Simulation summary

Task: estimate the HSE06-D3(BJ)//r²SCAN+rVV10 result for the reaction Ga-O-H* + Sn(NMe2)4 → Ga-O-Sn(NMe2)3* + HNMe2 (next cycle's ligand exchange; following O-H* + GaMe3 → O-GaMe2* + CH4 and then O-GaMe2* + H2O → O-GaMe(OH)* + CH4 and then O-GaMe(OH)* + H2O → O-Ga(OH)2* + CH4; the grafted Ga is bonded to one O and one OH of the surface) on α-cristobalite SiO2(101) with 4.9 single silanols per nm² (1.63 nm² cell) (remark: not checked against measurements; the starting surface has a lower form).
Answer: energy of the separated products relative to the separated reactants -1.45 eV, reaction energy ΔE from non-interacting reactants to adsorbed products, desorption not included -2.59 eV and gaseous product desorption energy 1.14 eV